Calculated properties

α-cristobalite SiO2(101) surface with 4.9 single silanol groups per nm², band of the symmetric B-O stretch of OH bonded to B (mixed with the Si-O stretch of O bonded to B and Si; motion of the slab's own bonds; one mode per cell) at the reacting site before the step B-O-H* + Hf(NMe2)4 → B-O-Hf(NMe2)3* + HNMe2 (earlier: BCl3 binds at O-H and loses Cl as HCl, then H2O replaces the grafted group's Cl with OH, releasing HCl (twice)), computational cell 1.6 nm² in area / r2SCAN+rVV10 / d_avg of the bonds involved in the stretching mode: 1.371 Å / Cartesian spring constant between the bonded atoms along the internuclear axis: 28.6 eV/Å²